1. La₆InGa₂ (#189): DFT (LDA) (remark: doubtful: it includes the strain energy of another functional's geometry) E_f -0.39 eV atom⁻¹
2. Y₂AuZn₃ (#99): DFT (PBEsol) E_f -0.36 eV atom⁻¹
3. Fe₄P₅O₁₃ (#2): DFT (r2SCAN) (remark: not the ground state) E_f -1.66 eV atom⁻¹
4. Y₆Al₂CN (#123): DFT (LDA) (remark: doubtful: it includes the strain energy of another functional's geometry) E_f -0.78 eV atom⁻¹
5. IrCo₂Cu₂Al (#44): DFT (r2SCAN) (remark: doubtful: it includes the strain energy of another functional's geometry) E_f 0.01 eV atom⁻¹
6. Hf5In2N3 (R-3m): hybrid DFT (HSE06) E_f -1.21 eV atom⁻¹
7. Y₂Ag₂MgGa₂ (#1), P1-type ordering: r²SCAN+D3(BJ)-ATM (remark: doubtful: it includes the strain energy of another functional's geometry) E_f -0.39 eV atom⁻¹
8. C₆H₂Cl₂O₄ (#14): rVV10 E_f -0.59 eV atom⁻¹
9. FePt4Co4 (I4/mmm): PET-OMat-S (machine-learned potential) E_f -0.11 eV atom⁻¹
10. AgHgInTe3 (Cc): TM (remark: doubtful: it includes the strain energy of another functional's geometry) E_f -0.12 eV atom⁻¹
11. Ta₃WTi₂C₆ (#164): hybrid DFT (HSE06) E_f -0.71 eV atom⁻¹
12. Y₄CoRhPd (#10): DFT (LDA) (remark: doubtful: it includes the strain energy of another functional's geometry) E_f -0.51 eV atom⁻¹
13. MgPt₂ (#227): MACE-MPA-0 (machine-learned potential) E_f -0.55 eV atom⁻¹
14. ordered Ga₀.₇₅Al₀.₂₅As (#156): SCAN (remark: doubtful: it includes the strain energy of another functional's geometry) E_f -0.42 eV atom⁻¹
15. MgCo3V4O12 (Im-3): DFT (PBEsol) (remark: doubtful) E_f -1.92 eV atom⁻¹
16. ordered Al₀.₈Ga₀.₂As (#82): DFT (LDA) E_f -0.44 eV atom⁻¹
17. MnFe₃B₄ (#15): MACE-MPA-0 (machine-learned potential) E_f -0.42 eV atom⁻¹
18. Rh₂CoAs (#139): RPA@PBEsol (remark: doubtful: it includes the strain energy of another functional's geometry) E_f -0.16 eV atom⁻¹
19. Ta₄V₆GaSi (#164): MS2 (remark: doubtful: it includes the strain energy of another functional's geometry) E_f -0.25 eV atom⁻¹
20. C₁₁H₂₄Cl₆Ga₂Te₂ (#2): r²SCAN+rVV10 (remark: doubtful: it includes the strain energy of another functional's geometry) E_f -0.38 eV atom⁻¹
21. Y₃Sc₃B₂N₈ (#160): DFT (PBEsol) E_f -0.97 eV atom⁻¹
22. Hg₃ZnSe₃Te (#25): DFT (PBEsol) E_f -0.26 eV atom⁻¹
23. Cd₆Hg₂Se₅Te₃ (#156): PET-OMAD-S (machine-learned potential) E_f -0.40 eV atom⁻¹
24. titanium orthosilicate (TiSiO₄) (#119): hybrid DFT (HSE06) (remark: doubtful: it includes the strain energy of another functional's geometry) E_f -2.95 eV atom⁻¹